First-principles data

1. mono-F-terminated Si(100)-(2×1) (one F bonded to each dimer atom), etch step (*Ge)SiF3 + F(g) → *Ge• + SiF4(g) (F• breaking the last Si-Ge back bond, from the Si side; once the site has reacted with 2 F2; Ge in place of two of the site's Si neighbours), surface area of 1.18 nm² per cell: r²SCAN+rVV10 (remark: other bonds change too) zero-point contribution to the reaction energy with reactants and products both at infinite separation 0.05 eV